DFT results

LDA run on Co2PtAl (space group I4/mmm), (100) surface, 9.1 Å film finished: density of states within about 0.2 eV of the Fermi energy = 1.236 states/eV per atom, DOS spin polarization near E_F = -59.06 %, largest single-site spin moment (m_max) = 1.431 μ_B
r2SCAN run on GaHfLi (space group P-6m2) finished: density of states within about 0.2 eV of the Fermi energy = 0.495 states/eV per atom, Fermi-surface average of v_F = 3.970 10⁵ m/s